Within PW6B95-D3(BJ)//ωB97X-D3(BJ), gaseous WH2(CH3C(O)O)Cp is found to have a singlet–triplet gap (ET − ES) of 32.0 kJ/mol.
gaseous MoOCp(CO)(NO) was studied in PW6B95-D3(BJ)//ωB97X-D3(BJ), where its singlet–triplet gap (ET − ES) equals 31.5 kJ/mol.